Calculated properties

[r²SCAN] Ni substituting for Al at the coincidence interface of RuAl(110) with Ti-terminated TiN(111), most stable site, one solute atom per 1.64 nm², matched at 13:21 surface cells, rotated by 11.3°, TiN strained by 1.7% and -1.2% (remark: an idealized interface, with no sites tried inside the TiN): solute-to-nearest-Ti distance for the Ni solute = 2.40 angstrom, solute-to-nearest-Ru distance for the Ni solute = 2.49 angstrom, solute-to-nearest-Al distance for the Ni solute = 2.86 angstrom, Bader charge on the Ni solute atom = -0.28 e, Voronoi atomic volume of segregated Ni = 13.8 Å^3